DFT results

Cd5Se2Te3 (100) (#119), 6.7 Å thick film by DFT-PBEsol → ionization potential (IP) 5.29 eV
PdAu (#166), Cu substituting for Pd (Cu_Pd), on 1 of 16 sublattice sites by DFT-PBE → a-axis lattice constant 2.873 angstrom, lattice parameter c 13.85 angstrom, ⟨d⟩ from the doped site to its 12 NNs 2.834 angstrom, per-atom volume change ΔV/V0 -0.458 %
SmSI-type hafnium chloronitride, neutral Hf interstitial (Hf_i), (0001) biaxial strain ε = +1.6% (indexed on the ordered crystal's axes), 24 atoms per cell by PBE+D3(BJ) → total spin magnetic moment of the cell 2.031 μB
In3AlAs4 (Cm), (010) surface, 8.4 Å film by HSE06@PBE → calculated Eg 1.71 eV
GeSc2Se2Te2 (#44) by DFT-PBEsol → a-axis lattice constant 5.601 angstrom, lattice parameter b 5.693 angstrom, lattice parameter c 11.14 angstrom
Mn3Ge (111) (#221), 6.2 Å thick film by DFT-PBE (remark: doubtful: it includes the strain energy of another functional's geometry) → specific surface energy 1.93 J/m²
BiSbTe3 (#160) by MACE-MPA-0+D3(BJ) (machine-learned potential) → average volume per atom 32.7 Å³ per atom
RbLiSe (#129), Cd substituting for Li (Cd_Li), on 1 of 8 sublattice sites by DFT (r2SCAN) → a-axis lattice constant 4.653 angstrom, lattice parameter c 7.643 angstrom, ⟨d⟩ from the doped site to its 4 NNs 2.851 angstrom, per-atom volume change ΔV/V0 4.011 %
Al2Ga2TeSeS2, 2D form by DFT (r2SCAN) (remark: doubtful) → ionization potential (IP) 5.67 eV
GeSiO4 (#5), Al substituting for Si (Al_Si), x_Al = 12.5% by DFT-PBEsol → total spin magnetic moment of the cell 1 μB, largest local magnetic moment (spin contribution) 0.175 μB
LaIr3B2 (#191) by LAK → electronic DOS in a window of about ±0.4 eV centered on the Fermi energy 0.331 states/eV per atom
FeNiSi2 (010) (#31), 5.3 Å thick film by DFT-PBEsol (remark: doubtful) → specific surface energy 3.03 J/m²
AuAg12In3 (#47), Cd substituting for Ag (Cd_Ag) (site 5 of 5), x_Cd = 8.33% by DFT-PBEsol → electronic DOS in a window of about ±0.4 eV centered on the Fermi energy 0.288 states/eV per atom
CsCd4As3 (#166) by DFT (LDA) → electronic DOS in a window of about ±0.4 eV centered on the Fermi energy 0.101 states/eV per atom
Cu2SeSO8 (#38) by DFT-PBE → D_calc 4.146 g/cm3, average distance from each atom to its closest neighbor 1.645 angstrom, a-axis lattice constant 6.699 angstrom, lattice parameter b 5.473 angstrom, lattice parameter c 8.000 angstrom, mean nearest-neighbour (NN) distance of copper for a coordination number of 6 2.134 angstrom
K4HgP2 (R-3m), (11-20) surface, 11.2 Å film by DFT (r2SCAN) → EA 1.79 eV
Ge2NBr (Pmn21) by optB88-vdW (remark: doubtful: it includes the strain energy of another functional's geometry) → formation energy -0.30 eV atom⁻¹
NaLiAl2S4 (11-20) (#156), 9.6 Å thick film by DFT-PBE → ionization potential (IP) 5.79 eV
sulvanite-type copper niobium selenide, Mo substituting for Nb (Mo_Nb), on 1 of 4 sublattice sites by DFT (r2SCAN) → a-axis lattice constant 5.657 angstrom, ⟨d⟩ from the doped site to its 4 NNs 2.417 angstrom, per-atom volume change ΔV/V0 -0.421 %
CsRbH4P2O8 (#6) by DFT-PBE → formation energy -1.82 eV atom⁻¹
CoNiAl2 (100) (#4), 9.1 Å thick film by DFT (r2SCAN) → work function φ 4.61 eV
HfW2GeO8 (Immm) by DFT-PBEsol → electronic DOS in a window of about ±0.4 eV centered on the Fermi energy 0.300 states/eV per atom
Sn2GeSeTe2 (11-20) (#156), 6.5 Å thick film by DFT-PBEsol → calculated Eg 0.49 eV
Zr3CN (0001) (#148), 5.3 Å thick film by DFT-PBEsol → work function φ 4.51 eV